r2SCAN run on W_Ru substitution at the Σ3 (112)[1-10] STGB in CsCl-type RuAl, solute concentration per unit boundary area: 2.29 nm⁻² finished: minimum W–Ru separation = 2.39 Å, minimum W–Al separation = 2.64 Å, Bader charge of the W solute = -0.18 e, Δδ_n (normal expansion, relative to clean GB) = 0.04 Å